Simulation summary

Crystal, Case, Functional, Largest change in Co-C bond length on adsorption [Å]
Co(CO)3(NO)(ads) on clean Cu(111), molecularly adsorbed at 1.14 per nm², r²SCAN+rVV10, 0.032